* AsScTe, (010) thin film, about 8 Å thick, orientation given in the ordered crystal's axes, with phosphorus in place of the outermost arsenic: PBEsol ionization potential 4.37 eV
* OSZn<sub>2</sub> (space group I-42d, #122), (110) facet, slab thickness = 3.5 Å: WC ionization potential 6.31 eV
* CdCl<sub>6</sub>CsTl (space group P312, #149), (11-20) facet, slab thickness = 6.8 Å: r²SCAN+D3(BJ)-ATM ionization potential 7.65 eV
* Hf<sub>2</sub>Se<sub>10</sub>TiZr<sub>2</sub> (space group Cm, #8), two-dimensional (2D) nanosheet, 2 monolayers: r²SCAN+D3(BJ) ionization potential 5.79 eV
* triclinic CuWO4 (space group P-1), (110) surface, 6.9 Å film: HSE06 (remark: not the ground state) ionization potential 7.92 eV
* orthorhombic LaYO3 (space group Pnma), (100) surface, 9.1 Å film: vdW-DF-cx ionization potential 5.07 eV
* K2NaTiOF5 (space group I4mm), (100) surface, 11.7 Å film: HSE06 ionization potential 8.04 eV
* LiSnBr3 (space group Cmc21), sheet, 2 layers: LDA ionization potential 6.64 eV
* AsIrTe, (010) thin film, ≈12 Å thick, Te → Se substitution at the outermost Te sites: optB86b-vdW ionization potential 5.49 eV
* BaCa<sub>3</sub>Ge<sub>2</sub> (space group Pmc2<sub>1</sub>, #26), (010) facet, slab thickness = 9.0 Å: LDA ionization potential 2.14 eV
* CdGa<sub>2</sub>GeO<sub>6</sub> (space group C2/c, #15), (001) facet, slab thickness = 10.5 Å: r²SCAN+D3(BJ) ionization potential 7.24 eV
* BaSiSr (space group F-43m, #216), (110) facet, slab thickness = 5.5 Å: LDA ionization potential 1.81 eV
* CdZn2O3 (space group Cc), (010) surface, 10.1 Å film: r²SCAN ionization potential 5.70 eV
* AsCa<sub>2</sub>Cu<sub>2</sub>P (space group P-6m2, #187), (11-20) facet, slab thickness = 8.1 Å: N12-SX ionization potential 3.86 eV
* LiBaGaP2 (space group C2/m), (100) surface, 5.4 Å film: r²SCAN+D3(BJ)-ATM ionization potential 3.74 eV
* MgSnSi2O6 (space group C2/c), (001) surface, 10.3 Å film: LDA ionization potential 5.92 eV
* Hg<sub>3</sub>S<sub>2</sub>Se (space group Cmc2<sub>1</sub>, #36), (010) facet, slab thickness = 7.3 Å: r²SCAN ionization potential 5.74 eV
* BiPO<sub>4</sub> (bismuth phosphate) (space group Cmcm, #63), (100) facet, slab thickness = 3.5 Å: PBEsol ionization potential 7.27 eV
* Ga<sub>6</sub>In<sub>2</sub>SSe<sub>7</sub>, Te<sub>Se</sub> (site 1 of 7) in a sheet, sublattice concentration 1/14: HISS+SOC ionization potential 6.50 eV
* Mg<sub>2</sub>Se<sub>5</sub>Zn<sub>3</sub> (space group I-4m2, #119), (100) facet, slab thickness = 4.1 Å: r²SCAN ionization potential 6.29 eV
* Ag<sub>2</sub>S<sub>3</sub>Si (space group Cmc2<sub>1</sub>, #36), (100) facet, slab thickness = 5.7 Å: LAK ionization potential 5.94 eV
* Sn2STe (space group Pmc21), (010) surface, 13.8 Å film: r²SCAN ionization potential 4.86 eV
* C<sub>2</sub>O<sub>6</sub>RbSm (space group C2/c, #15), (001) facet, slab thickness = 13.3 Å: r²SCAN ionization potential 6.21 eV
* Cl<sub>6</sub>Cs<sub>2</sub>FeLi (space group Fm-3m, #225), (110) facet, slab thickness = 14.1 Å: HSE12s (remark: not the ground state) ionization potential 7.84 eV